1. monoclinic W2RhNi8 [C2/m]: HSE06 hybrid DFT density of states within about 0.4 eV of the Fermi energy 0.574 states/eV per atom
2. YbPt [Pm-3m], -1.2% biaxial strain in the (111) plane: HSE06 hybrid DFT (remark: doubtful) calculated bandgap energy 0.27 eV
3. Pu4As3P [Pm-3m], +1.5% biaxial strain in the (001) plane: LDA (VWN) magnetic moment per atom 2.49 μ_B/atom
4. hexagonal NaCaLuH6 [P-6]: PBEsol+D3(BJ) calculated bandgap energy 2.95 eV